DFT results

We ran r²SCAN on cubic cobalt aluminide in Pm-3m (in tension along [110], other stresses relaxed) (remark: run without spin, though a magnetic state lies lower at the highest stress) and found that its volume change at 1% tensile strain is 0.6 %, its volume change at 2.5% tensile strain is 1.6 %, its volume change at 5% tensile strain is 3.3 %, its volume change at 7.5% tensile strain is 5.1 % and its volume change at 10% tensile strain is 6.9 %.
We ran B3LYP-D4/C-PCM with no outer waters on [FeBr2(H2O)4]+ (solvent: water) (octahedral, sextet) and found that its largest harmonic wavenumber is 3808 cm^-1.
When the reaction Hf(MeCp)2* → Hf(cyclo[C(CH2)CHCHCHCH])(MeCp)* + H* on Hf/N-terminated HfN(100) is calculated with harmonic transition-state theory on RPBE//rev-vdW-DF2 (remark: an adsorbate's ring lies on the surface, and has nearly left its metal; the barrier may be too low, as DFT didn't follow the whole path), the log10 of the reverse reaction rate per site in s⁻¹ at unit coverages and 300 °C is -1.4.
We ran GGA-PBEsol on the step along [0001] on the (10-10) surface of Co in P63/mmc (unreconstructed, one layer high) (remark: the same calculation in r2SCAN+rVV10 missed its lab check) and found that its step line energy normalised by that of a step running along [-12-10] is 1.22 and its formation energy per unit step length extrapolated to the non-interacting step limit from terrace widths between 3.7 and 13.5 Å is 160.1 meV/Å.
We ran HSE06 ΔSCF on r2SCAN geometries on a Zn atom (neighbours O at 1.93, 1.98 and 2.00 Å; H at 1.70 Å; nearest metal Ga at 2.98 Å; 1.7 Å from the defect) at an O vacancy holding one H (charge -1; as H on metal; the missing O was bonded to 2 Ga and 1 Zn; nearest metals Ga at 1.3 Å, Ga at 1.7 Å, Zn at 2.1 Å, Ga at 3.0 Å and Ga at 3.5 Å) in amorphous In-Ga-Zn oxide (In:Ga:Zn = 1:4:1) (remark: not checked against measurements; a learned potential made the glass; metals trap two of the electrons, and in HSE06 such forms are almost never as stable as charge +1; without the cell's charged background, about 0.2 eV higher per unit of positive charge) and found that its Zn 2p core-level binding energy shift relative to the Zn average in the defect-free film is 0.22 eV.
When a surface Mo atom (bonded to 10 Mo, and to S of the adsorbate; level with the adsorbate-free surface's top heavy atom; one of 2 alike) beside reacted SO2 (split into 2 × O (on Mo) and S (on Mo)) on pristine Mo(110) (coverage 0.89 per nm²) is calculated with PBEsol ΔSCF on r2SCAN+rVV10 geometries (remark: other products may be lower), the Mo 3d5/2 core-level binding energy (CLBE, Fermi-level reference, aligned to one measured peak) is 227.79 eV and the Mo 3d5/2 relative binding energy (substrate line set to zero) is -0.11 eV.
We ran DD-r2SCAN on Sr incorporated on the Hf sublattice in HZO in Pc (net spin 2 μB at charge +2 and 1 μB at charge +1) (remark: the same atoms are lower as another defect; the host also self-traps holes; such values missed their lab check) and found that its Franck-Condon photoionization energy for hole release from charge +2 is 2.51 eV.
When the reaction RuO(OH)* → RuO* + OH* on Al/Ru-terminated RuAl(110) is calculated with harmonic transition-state theory on RPBE//rev-vdW-DF2, the decadic logarithm of the forward rate coefficient in s⁻¹ at 200 °C is 6.6, the decadic logarithm of the forward rate coefficient in s⁻¹ at 300 °C is 7.7, the decadic logarithm of the forward rate coefficient in s⁻¹ at 400 °C is 8.5 and the log10 of the reverse reaction rate per site in s⁻¹ at unit coverages and 300 °C is 6.3.
When Mg incorporated on the Ga sublattice next to Zn incorporated on the Ga sublattice in gallium nitride (charge 0, spin 1, about Cs symmetry, nucleus: Mg with 4 N at 2.02 to 2.09 Å, part of the defect, 2.09 Å from the atom with the most spin) is calculated with HSE06 (remark: probably depends on the cell's size; the isotropic part lacks core polarization), the ²⁵Mg A-tensor eigenvalue closest to zero is 1.50 MHz, the principal value of A(²⁵Mg) with the second-largest magnitude is 3.30 MHz and the ²⁵Mg HFC principal component Aii (largest in magnitude) is 3.56 MHz.
When HfO2:Er (Pca2₁, 6.25% cation-site substitution, 1.56% of O sites vacant for charge balance) (clamped to the polar phase's (001) plane at -2% biaxial strain, in its own lowest orientation, one quasi-random Hf30Er2O63 cell) is calculated with GGA-PBEsol (remark: not checked against measurements), the energy relative to the polar o-phase (Pca2_1) film is -23.8 meV per formula unit.
When interstitial C next to F at an interstitial site in 4H-silicon carbide in P63mc (in its lowest form at each charge) is calculated with DD-r2SCAN (remark: not checked against measurements), the lowest principal value of the elastic dipole tensor for q = -3, EF = E_VBM (positive = expansive) is 13.8 eV, the P2 (principal elastic dipole components ordered P1 ≤ P2 ≤ P3, positive = expansive), q = -3, EF = E_VBM is 30.9 eV and the largest principal elastic dipole component, q = -3, Fermi level referenced to and set at the VBM (positive sign for lattice dilation) is 45.5 eV.
We ran ωB97X-D3(BJ) on the transition state of the gas-phase ligand exchange Ru(Me-amd)2(CO)2 + SiH2I2 → Ru(Me-amd)I(CO)2 + SiH2IN(C(CH3)(NCH3))(CH3) (singlet path; Me-amd: N,N'-dimethylacetamidinate) and found that its r_Si–N (forming bond) is 1.77 Å and its Si–N Mayer bond order (forming bond) is 0.91.
When Sr-substituted polar orthorhombic HfO2 with Sr on 3.12% of cation sites, having compensating vacancies on 1.56% and uncompensated vacancies on 3.12% of its O sites (stress-free, one quasi-random Hf31SrO61 cell, uniform polarization reversal with the polar and spacer layers swapping roles) is calculated with r²SCAN (remark: not checked against measurements), the polarisation switching barrier is 73.6 meV per formula unit, the ΔE(reversed − initial), same dopant site occupancy is 33.8 meV per formula unit and the ½ΔP on switching, c-axis component is 46.0 μC/cm².
We ran r²SCAN on interstitial O near the interface of HfO2/SiO2 on Si0.5Ge0.5(001) strained to Si (0.1 Å into the amorphous SiO2 from interface 1, the upper (001) face of Si0.5Ge0.5 against SiO2, bonded to 2 Si at charge 0, bonded to 2 Si at charge -2) (remark: one site in one model; one charge is only metastable; the defect moves or rebonds away from this site; not converged with the cell's size; the same calculation in HSE06 missed its lab check) and found that its Fermi level position above the Si0.5Ge0.5 VBM where the stable charge state changes between 0 and -1 is 1.51 eV, its Fermi level position above the Si0.5Ge0.5 VBM where the stable charge state changes between 0 and -2 is 1.32 eV and its Fermi level position above the Si0.5Ge0.5 VBM where the stable charge state changes between -1 and -2 is 1.12 eV.
We ran r²SCAN on an O atom (bonded to 3 In and 1 Zn; 3.15 Å from the defect) at an O vacancy (charge +2; the missing O was bonded to 1 In and 2 Zn; nearest metals Zn at 2.0 Å, Zn at 2.1 Å, In at 2.3 Å, Zn at 3.2 Å and In at 3.6 Å) in amorphous In-Zn oxide (In:Zn = 5:1) (remark: not checked against measurements; a learned potential made the glass; without the cell's charged background, about 0.2 eV higher per unit of positive charge; with the core hole its sign may differ) and found that its O 1s binding energy shift without final-state effects, relative to the O average in the defect-free film is 0.00 eV and its initial-state O 1s core-level shift (CLS) from the same atom's binding energy in the pristine structure is 0.14 eV.
We ran ωB97M-V//ωB97X-D3(BJ) on gaseous ScCl2(OSiMe3) (name: dichloro(trimethylsiloxo)scandium) (remark: not checked against measurements) and found that its vertical ionization energy is 10.40 eV, its IE_ad is 9.35 eV, its electron affinity at the fixed neutral geometry is 1.05 eV, its adiabatic electron affinity (AEA) is 1.43 eV and its E(neutral) − E(anion) at the anion's equilibrium geometry is 1.75 eV.
When a substitutional fluorine impurity (F_O) in amorphous InGaZnO4 prepared by melt quenching at 270 K/ps (at an O site originally bonded to Ga at 1.82 Å, In at 2.14 Å, In at 2.32 Å) is calculated with HSE06 (remark: a learned potential made the glass; not checked against measurements; one site in one model), the Fermi level, counted upwards from the conduction band minimum, at which the ion takes two electrons and parts into a neutral O vacancy and a distant ion (charge +1) is 0.46 eV.
We ran harmonic transition-state theory on optB88-vdW//rev-vdW-DF2 on the reaction Sc(Me-amd)3* → Sc(CH3NC(CH3)NCH2)(Me-amd)2* + H* on Al/Sc-terminated Al3Sc(111) precovered with 6.9 CH3 per nm² (2.03 nm² cell, Me-amd: N,N'-dimethylacetamidinate) (remark: the same calculation in rev-vdW-DF2 missed its lab check on clean surfaces' barriers; may be too fast, as any rise to the separated fragments isn't counted) and found that its decadic logarithm of the forward rate coefficient in s⁻¹ at 200 °C is -1.4, its decadic logarithm of the forward rate coefficient in s⁻¹ at 300 °C is 1.1, its decadic logarithm of the forward rate coefficient in s⁻¹ at 400 °C is 2.9 and its log10(reaction probability per collision from the gas) at 300 °C, site blocking by the layer ignored is -8.3.
We ran B3LYP-D4/C-PCM on the third intermediate in the aqueous cleavage of the Si-O bond of SiF3-OAl(OH)2(H2O) (a cluster model of a silicate of Al) by HF with H3O⁺ (3 further explicit waters, etchant at 1 mol/L, its parts already together, associative path; at this point: adduct) and found that its internuclear distance of the scissile Si–O bond to the leaving group is 1.814 Å.
We ran r2SCAN+rVV10 on adsorbed SiBr4 on a bare monoclinic HfO2 (-111) surface (coverage 0.76 per nm², intact) (remark: not checked against measurements; at best metastable, as a reacted form is lower in r2SCAN+rVV10; a bond of the surface opens) and found that its energy of adsorption, negative when adsorption is favorable is -1.35 eV.
We ran RPBE//rev-vdW-DF2 on Ir(CH2CHCH2)3(ads) → Ir(CH2CHCH2)2(CH2CHCH)(ads) + H(ads) on the Ir(111) surface (remark: the reactant is unbound in this method, so this means little) and found that its energy barrier for the surface reaction from the adsorbed initial state is 0.74 eV.
When aqueous [Mg(NO3)(OH)(H2O)4] (octahedral, singlet, ligand bound by 1 O; ligand, in any protonation state: nitrate) is calculated with ωB97M-V/SMD//B3LYP-D4 with 12 explicit outer waters, the net IAO charge on the outer-sphere waters is 0.04 e.
When one Sc atom on free-standing graphene bearing a double vacancy with 4 rim substitutions alternating between N and O is calculated with rev-vdW-DF2 on r2SCAN+rVV10 geometries (remark: not checked against measurements; leaving the opening costs more), the penetration barrier through the sheet from the landing site is 0.65 eV.
We ran RPBE ΔSCF on r2SCAN+rVV10 geometries on an N atom (in NH2; bonded to 2 H, and to 3 Ta of the surface) of the adsorbed product of the step NH3 → NH2* + H* (NH3 dissociates at a bond to H) on pristine Ta(110) (coverage 0.81 per nm²) (remark: not checked against measurements; the product may have lower forms) and found that its shift in N 1s core ionisation energy (binding energy plus adsorbate-free surface work function) relative to nitrogen attached to 3 H in NH3 gas is -2.29 eV.